Computed values

With PBE+U, we obtain for rhombohedral Ti₂NiFeO₆ (space group R3) a net magnetic moment μ of 0.0 μB per atom.

With MACE-MPA-0 (machine-learned potential), we obtain for rhombohedral Nb₂Zr₂HfN₅ (space group R3m) ([0001] axis strained uniaxially by +0.5%) a strain energy per atom of 0.199 meV per atom and a uniaxial normal stress (compression negative) of 1.115 GPa.

With EAM (force field), we obtain for monoclinic Ni₂CoFe₃ (space group C2/m) (+1% isotropic strain within the (001) plane) a cell volume per atom of 11 A^3/atom.

Calculations on rhombohedral Nb₅HfN₆ (space group R32) with PET-MAD-S 1.6 (machine-learned potential) yield a formation enthalpy of -1.4 eV per atom.